Calculated properties

[diffusion Monte Carlo on cohesion (with LDA's fixed nodes)] K3HP2O6F2 (Cc): DMC cohesive energy = 4.63 eV atom⁻¹
[diffusion Monte Carlo on cohesion (with LDA's fixed nodes)] cubic BaF2 (Fm-3m): DMC cohesive energy = 5.40 eV atom⁻¹; vs experimental value: cohesive energy = 1533 kJ/mol (atomization energy of the solid, per formula unit)
[diffusion Monte Carlo on cohesion (with LDA's fixed nodes)] SbAsSe3 (P21/c): DMC cohesive energy = 2.87 eV atom⁻¹
[diffusion Monte Carlo on cohesion (with LDA's fixed nodes)] Sc2KF7 (Cmmm): DMC cohesive energy = 5.55 eV atom⁻¹
[diffusion Monte Carlo on cohesion (with LDA's fixed nodes)] AlSc3O6 (R-3): DMC cohesive energy = 6.91 eV atom⁻¹
[diffusion Monte Carlo on cohesion (with LDA's fixed nodes)] Sr2BeO3 (C2/c): DMC cohesive energy = 5.426 eV atom⁻¹
[diffusion Monte Carlo on cohesion (with LDA's fixed nodes)] KCaCO3F (P-6m2): DMC cohesive energy = 5.39 eV atom⁻¹
[diffusion Monte Carlo on cohesion (with LDA's fixed nodes)] CsPOS2 (Immm): DMC cohesive energy = 3.89 eV atom⁻¹
[diffusion Monte Carlo on cohesion (with LDA's fixed nodes)] NaTeF5 (Pbcm): DMC cohesive energy = 3.53 eV atom⁻¹
[diffusion Monte Carlo on cohesion (with LDA's fixed nodes)] antiperovskite Mg3PN: DMC cohesive energy = 3.43 eV atom⁻¹
[diffusion Monte Carlo on cohesion (with LDA's fixed nodes)] BaTe2O6 (Cmcm): DMC cohesive energy = 4.04 eV atom⁻¹
[diffusion Monte Carlo on cohesion (with LDA's fixed nodes)] Ca2SbH (Cmcm): DMC cohesive energy = 3.16 eV atom⁻¹